DFT results

formula & system & method & remark & result \\
\hline
pair of neutral Tc and Tl atoms in vacuum & lowest state found, referenced to the free atoms & scalar-relativistic PBE0 & not checked against measurements & interaction energy (0.4 Å apart) 7896.3 eV; interaction energy (0.45 Å apart) 5506.6 eV; interaction energy (0.5 Å apart) 3943.5 eV; interaction energy (0.6 Å apart) 2174.3 eV; interaction energy (0.7 Å apart) 1263.6 eV; interaction energy (0.8 Å apart) 746.7 eV \\
an isolated pair of neutral Cr and Mo atoms & lowest electronic state found, relative to the separate atoms & scalar-relativistic CCSD(T) & not checked against measurements; less sure, as one determinant describes the pair poorly & interaction energy (0.5 Å apart) 1665.2 eV; interaction energy (1.2 Å apart) 29.15 eV; interaction energy (1.3 Å apart) 14.66 eV; interaction energy (1.4 Å apart) 6.250 eV; interaction energy (1.5 Å apart) 1.682 eV; interaction energy (1.6 Å apart) -0.140 eV \\
pair of neutral Ga and In atoms in vacuum & lowest state found, referenced to the free atoms & scalar-relativistic ωB97M-V & not checked against measurements & interaction energy (2.2 Å apart) -0.195 eV; interaction energy (2.4 Å apart) -0.784 eV \\
pair of neutral Be and Sb atoms in vacuum & lowest state found, referenced to the free atoms & scalar-relativistic r²SCAN & not checked against measurements & interaction energy (0.125 Å apart) 9322.1 eV; interaction energy (0.15 Å apart) 6803.6 eV; interaction energy (0.2 Å apart) 4031.7 eV; interaction energy (0.25 Å apart) 2553.7 eV; interaction energy (0.3 Å apart) 1685.7 eV; interaction energy (0.35 Å apart) 1160.4 eV \\
isolated neutral Zr–Zr atom pair & lowest state found, referenced to the free atoms & scalar-relativistic r²SCAN & not checked against measurements & interaction energy (0.8 Å apart) 492.2 eV; interaction energy (0.9 Å apart) 310.2 eV \\
an isolated pair of neutral Ru and Pb atoms & lowest electronic state found, relative to the separate atoms & scalar-relativistic Hartree-Fock & not checked against measurements & interaction energy (0.4 Å apart) 8122.7 eV; interaction energy (0.45 Å apart) 5673.4 eV; interaction energy (0.5 Å apart) 4082.1 eV; interaction energy (0.6 Å apart) 2269.6 eV; interaction energy (0.7 Å apart) 1317.4 eV; interaction energy (0.8 Å apart) 780.0 eV \\
pair of neutral V and Zr atoms in vacuum & lowest state found, referenced to the free atoms & scalar-relativistic r²SCAN & not checked against measurements; r2SCAN's free V atom has a configuration that isn't the lowest in CCSD(T); r2SCAN's free Zr atom has a configuration that isn't the lowest in CCSD(T) & interaction energy (0.9 Å apart) 178.1 eV; interaction energy (1 Å apart) 108.0 eV; interaction energy (1.1 Å apart) 64.78 eV; interaction energy (1.2 Å apart) 38.39 eV; interaction energy (1.3 Å apart) 21.92 eV; interaction energy (1.4 Å apart) 11.67 eV \\
pair of neutral Fe and W atoms in vacuum & lowest state found, referenced to the free atoms & scalar-relativistic MP2 & not checked against measurements; lacks spin-orbit coupling, which matters here; less sure, as one determinant describes the pair poorly & interaction energy (1.1 Å apart) 65.74 eV \\
an isolated pair of neutral In and Sn atoms & lowest electronic state found, relative to the separate atoms & scalar-relativistic LDA & not checked against measurements & interaction energy (1.4 Å apart) 46.49 eV; interaction energy (1.5 Å apart) 29.75 eV; interaction energy (1.6 Å apart) 18.87 eV; interaction energy (1.8 Å apart) 6.915 eV; interaction energy (2 Å apart) 1.594 eV; interaction energy (2.2 Å apart) -0.716 eV \\
pair of neutral Si and V atoms in vacuum & lowest state found, referenced to the free atoms & scalar-relativistic MP2 & not checked against measurements & interaction energy (1 Å apart) 65.22 eV; interaction energy (1.1 Å apart) 40.12 eV; interaction energy (1.2 Å apart) 25.21 eV; interaction energy (1.3 Å apart) 15.29 eV; interaction energy (1.4 Å apart) 10.12 eV; interaction energy (1.5 Å apart) 5.658 eV \\
pair of neutral Cu and Pt atoms in vacuum & lowest state found, referenced to the free atoms & scalar-relativistic CCSD(T) & not checked against measurements; lacks spin-orbit coupling, which matters here & interaction energy (1 Å apart) 163.5 eV; interaction energy (1.1 Å apart) 101.2 eV; interaction energy (1.2 Å apart) 62.87 eV; interaction energy (1.5 Å apart) 13.69 eV; interaction energy (1.6 Å apart) 7.404 eV; interaction energy (1.8 Å apart) 0.872 eV \\
isolated neutral Li–Li atom pair & lowest state found, referenced to the free atoms & scalar-relativistic r²SCAN & not checked against measurements & interaction energy (2 Å apart) -0.085 eV; interaction energy (2.2 Å apart) -0.465 eV \\
pair of neutral Sb and Te atoms in vacuum & lowest state found, referenced to the free atoms & scalar-relativistic r²SCAN & not checked against measurements & interaction energy (0.8 Å apart) 763.7 eV; interaction energy (0.9 Å apart) 486.8 eV; interaction energy (1 Å apart) 309.6 eV; interaction energy (1.1 Å apart) 199.2 eV; interaction energy (1.2 Å apart) 130.6 eV; interaction energy (1.3 Å apart) 86.99 eV \\
pair of neutral Si and Nb atoms in vacuum & lowest state found, referenced to the free atoms & scalar-relativistic MP2 & not checked against measurements & interaction energy (2 Å apart) -2.807 eV \\
an isolated pair of neutral In and Sb atoms & lowest electronic state found, relative to the separate atoms & scalar-relativistic Hartree-Fock & not checked against measurements & interaction energy (2.4 Å apart) 0.535 eV; interaction energy (2.6 Å apart) -0.183 eV \\
an isolated pair of neutral Mg and Si atoms & lowest electronic state found, relative to the separate atoms & scalar-relativistic Hartree-Fock & not checked against measurements & interaction energy (1.4 Å apart) 13.99 eV; interaction energy (1.5 Å apart) 10.32 eV; interaction energy (1.6 Å apart) 7.306 eV; interaction energy (1.8 Å apart) 3.209 eV; interaction energy (2 Å apart) 0.955 eV; interaction energy (2.2 Å apart) -0.158 eV \\
an isolated pair of neutral Mn and Tl atoms & lowest electronic state found, relative to the separate atoms & scalar-relativistic Hartree-Fock & not checked against measurements; lacks spin-orbit coupling, which matters here & interaction energy (1.6 Å apart) 19.00 eV; interaction energy (1.8 Å apart) 9.114 eV; interaction energy (2 Å apart) 4.415 eV; interaction energy (2.2 Å apart) 2.195 eV; interaction energy (2.4 Å apart) 1.046 eV; interaction energy (2.6 Å apart) 0.387 eV \\
pair of neutral Mn and Bi atoms in vacuum & lowest state found, referenced to the free atoms & scalar-relativistic r²SCAN & not checked against measurements & interaction energy (0.8 Å apart) 485.3 eV; interaction energy (0.9 Å apart) 305.1 eV \\
pair of neutral Kr and Tc atoms in vacuum & lowest state found, referenced to the free atoms & scalar-relativistic MP2 & not checked against measurements; less sure, as one determinant describes the pair poorly & interaction energy (2 Å apart) 3.796 eV \\
pair of neutral Ge and Hf atoms in vacuum & lowest state found, referenced to the free atoms & scalar-relativistic LDA & not checked against measurements & interaction energy (0.35 Å apart) 8016.9 eV; interaction energy (0.4 Å apart) 5408.1 eV; interaction energy (0.45 Å apart) 3784.3 eV; interaction energy (0.5 Å apart) 2718.4 eV; interaction energy (0.6 Å apart) 1448.5 eV; interaction energy (0.7 Å apart) 791.1 eV \\
pair of neutral Cs and Pb atoms in vacuum & lowest state found, referenced to the free atoms & scalar-relativistic MP2 & not checked against measurements & interaction energy (0.45 Å apart) 6650.7 eV; interaction energy (0.5 Å apart) 4847.5 eV; interaction energy (0.6 Å apart) 2714.8 eV; interaction energy (0.7 Å apart) 1589.2 eV; interaction energy (0.8 Å apart) 981.7 eV; interaction energy (0.9 Å apart) 621.4 eV \\
pair of neutral Sr and W atoms in vacuum & lowest state found, referenced to the free atoms & scalar-relativistic LDA & not checked against measurements; lacks spin-orbit coupling, which matters here & interaction energy (1.1 Å apart) 140.5 eV; interaction energy (1.2 Å apart) 89.83 eV; interaction energy (1.3 Å apart) 57.98 eV; interaction energy (1.4 Å apart) 37.14 eV; interaction energy (1.5 Å apart) 23.09 eV; interaction energy (1.6 Å apart) 13.99 eV \\
pair of neutral H and Br atoms in vacuum & lowest state found, referenced to the free atoms & scalar-relativistic CCSD(T) & not checked against measurements & interaction energy (1.2 Å apart) -3.143 eV \\
pair of neutral B and O atoms in vacuum & lowest state found, referenced to the free atoms & scalar-relativistic LDA & not checked against measurements & interaction energy (0.25 Å apart) 624.9 eV; interaction energy (0.3 Å apart) 418.6 eV; interaction energy (0.35 Å apart) 295.5 eV; interaction energy (0.4 Å apart) 218.2 eV; interaction energy (0.45 Å apart) 165.3 eV; interaction energy (0.5 Å apart) 124.1 eV \\
pair of neutral Cl and Ta atoms in vacuum & lowest state found, referenced to the free atoms & scalar-relativistic CCSD(T) & not checked against measurements; lacks spin-orbit coupling, which matters here; less sure, as one determinant describes the pair poorly & interaction energy (1.8 Å apart) -1.013 eV; interaction energy (2 Å apart) -3.612 eV \\
pair of neutral Kr and In atoms in vacuum & lowest state found, referenced to the free atoms & scalar-relativistic MP2 & not checked against measurements & interaction energy (1.5 Å apart) 30.80 eV; interaction energy (1.6 Å apart) 21.63 eV; interaction energy (1.8 Å apart) 10.81 eV; interaction energy (2 Å apart) 5.507 eV; interaction energy (2.2 Å apart) 2.842 eV; interaction energy (2.4 Å apart) 1.463 eV \\
pair of neutral Mg and Te atoms in vacuum & lowest state found, referenced to the free atoms & scalar-relativistic CCSD(T) & not checked against measurements & interaction energy (0.2 Å apart) 11012.3 eV; interaction energy (0.25 Å apart) 6792.6 eV; interaction energy (0.3 Å apart) 4519.9 eV; interaction energy (0.35 Å apart) 3154.2 eV; interaction energy (0.45 Å apart) 1614.4 eV; interaction energy (0.5 Å apart) 1194.2 eV \\
an isolated pair of neutral Ag and Cs atoms & lowest electronic state found, relative to the separate atoms & scalar-relativistic ωB97M-V & not checked against measurements & interaction energy (1.4 Å apart) 50.62 eV; interaction energy (1.5 Å apart) 33.65 eV; interaction energy (1.6 Å apart) 22.42 eV; interaction energy (1.8 Å apart) 9.847 eV; interaction energy (2 Å apart) 4.079 eV; interaction energy (2.2 Å apart) 1.326 eV \\
an isolated pair of neutral Br and Hg atoms & lowest electronic state found, relative to the separate atoms & scalar-relativistic ωB97M-V & not checked against measurements & interaction energy (0.35 Å apart) 9578.8 eV; interaction energy (0.4 Å apart) 6612.9 eV; interaction energy (0.45 Å apart) 4666.3 eV; interaction energy (0.5 Å apart) 3320.7 eV; interaction energy (0.6 Å apart) 1772.0 eV; interaction energy (0.7 Å apart) 1025.9 eV \\
an isolated pair of neutral Li and Ti atoms & lowest electronic state found, relative to the separate atoms & scalar-relativistic MP2 & not checked against measurements & interaction energy (1.3 Å apart) 5.886 eV; interaction energy (1.4 Å apart) 4.352 eV; interaction energy (1.5 Å apart) 3.313 eV; interaction energy (1.6 Å apart) 2.518 eV; interaction energy (1.8 Å apart) 1.415 eV; interaction energy (2 Å apart) 0.698 eV \\
pair of neutral O and Sn atoms in vacuum & lowest state found, referenced to the free atoms & scalar-relativistic Hartree-Fock & not checked against measurements & interaction energy (0.5 Å apart) 823.4 eV; interaction energy (0.6 Å apart) 462.1 eV; interaction energy (0.7 Å apart) 272.0 eV; interaction energy (0.8 Å apart) 166.7 eV; interaction energy (0.9 Å apart) 105.6 eV; interaction energy (1 Å apart) 68.24 eV \\
pair of neutral Ga and Nb atoms in vacuum & lowest state found, referenced to the free atoms & scalar-relativistic Hartree-Fock & not checked against measurements & interaction energy (1.3 Å apart) 42.95 eV; interaction energy (1.4 Å apart) 29.32 eV; interaction energy (1.5 Å apart) 20.23 eV; interaction energy (1.6 Å apart) 13.87 eV; interaction energy (1.8 Å apart) 6.085 eV; interaction energy (2 Å apart) 2.255 eV \\